crystal, symmetry, method, result
Y2MgNi2, Cmmm, r2SCAN, second-order elastic constant C44 31.9 GPa; second-order elastic constant C55 40.7 GPa; second-order elastic constant C66 37.8 GPa
Hf3Pd3Sb4, I-43d, r2SCAN, distance to the convex hull 91 meV/atom; energy of cohesion 4.79 eV per atom; ρ 10.82 g/cm^3; E_form (SOC) -0.623 eV per atom
TaVGe, P4/nmm, r2SCAN, mean interband ε″ (800–2500 nm) 41
M2-phase VO2, -, r²SCAN+U, second-order elastic constant C46 -0.5 GPa
Na2CaOsCl8, P2/m, r²SCAN+rVV10, shortest Os–Cl bond length 2.31 angstrom; shortest Ca–Cl bond length 2.60 angstrom; shortest Na–Cl bond length 2.64 angstrom
Ba2Cu2FeF12, P-1, r²SCAN+U, effective electron mass at 14° to the a direction 7.7 m_0; me* (18° from [01−1]) 19 m_0
LaPtGa2Ge, I4mm, r2SCAN, second-order elastic constant C11 151 GPa; second-order elastic constant C12 64.3 GPa; second-order elastic constant C13 71.6 GPa; second-order elastic constant C33 155 GPa; second-order elastic constant C44 49.7 GPa; second-order elastic constant C66 49.0 GPa
MoPd12Au3, P4/mmm, r2SCAN, total DOS at the Fermi energy calculated with SOC 0.92 per eV per atom
TaMo2, P-3m1, r2SCAN, unscreened Drude plasma energy 7.30 eV; smallest principal Drude plasma energy ħω_p 7.01 eV; lowest bulk plasmon energy 11.39 eV; quasi-static Q_LSPR (−ε1/ε2) at 633 nm 0.08; solar absorptance αs (opaque) 34 %; luminous transmittance T_lum for a 10 nm thin film 18 %
Nb14FePt, P4/mmm, r2SCAN, computed energy gap including spin-orbit interaction 0.00 eV
ScPdGa5, P4/mmm, r2SCAN, second-order elastic constant C11 162 GPa; second-order elastic constant C12 37.3 GPa; second-order elastic constant C13 69.5 GPa; second-order elastic constant C33 164 GPa; second-order elastic constant C44 36.7 GPa; second-order elastic constant C66 25.9 GPa
La6MgRu2, C2/m, r2SCAN, average Bader volume of La 29.2 Å3; average Bader volume of Mg 37.8 Å3; average Bader volume of Ru 26.7 Å3
RaZr(AsO4)2, C2/m, r2SCAN, distance to the convex hull 0.0 meV/atom; energy of cohesion 5.35 eV per atom; ρ 4.95 g/cm^3; E_form (SOC) -2.379 eV per atom
LaCeGeSi, Amm2, r2SCAN, volume per atom 25.6 Å³/atom
Ca3Co4Si4, I-43m, r2SCAN, compression modulus 113 GPa
CdSnBr4, C2/m, r²SCAN+rVV10, DOS effective mass m*_DOS (holes) 0.98 m_0; hole effective density of states (Nv) at 300 K 2.4e+19 cm^-3; E(VB) − E(VB−1) 1.38 eV
Y2Ni3Cu4, Fmmm, r2SCAN, (ρλ)_max (worst transport axis) 17.9 ×10⁻¹⁶ Ω m²
Ba3CaZn2, P4/mmm, r2SCAN, mean Bader effective charge QB of Ba 0.93 e; mean Bader effective charge QB of Ca -0.35 e; mean Bader effective charge QB of Zn -1.22 e
CaGa6Te10, C2, r²SCAN+rVV10 shifted to the HSE06 gap, computed offset of the absorption onset above the band gap 0.26 eV; lowest photon energy with direct absorption coefficient α_dir ≥ 10 μm⁻¹ 2.65 eV; 589 nm absorption coefficient due to k-conserving transitions 3.0 per μm; maximum theoretical PV efficiency for a 0.5-micrometer-thick absorber (direct absorption only) 20.6 %
Mg2Al2Te2S3, P-3m1, HSE06, computed VBM–CBM gap 2.97 eV
K6Na14ZnTl18, Pm-3, r2SCAN, shortest Zn–Tl bond length 3.12 angstrom; shortest Na–Tl bond length 3.23 angstrom; shortest K–Tl bond length 3.67 angstrom
Gd3Si6N11, P4bm, r2SCAN, mean Bader effective charge QB of Gd 2.03 e; mean Bader effective charge QB of Si 3.19 e; mean Bader effective charge QB of N -2.29 e
HfVO4F, C2/m, r2SCAN, r²SCAN energy gap without spin-orbit interaction 3.15 eV
NbPd2Au6, C2/m, r2SCAN, lightness (L*) 83; a* value -2; CIELAB b* -3; chroma in the CIE L*a*b* colour space 3